Computed values

MACE-MPA-0 (machine-learned potential) gives Ba4Sn3Ge9 (Cm) a formation energy from the elements of -0.33 eV/atom.
optB88-vdW gives Sr4Ir2Cd3In (Cm) (remark: doubtful: it includes the strain energy of another functional's geometry) a formation energy from the elements of -0.33 eV/atom.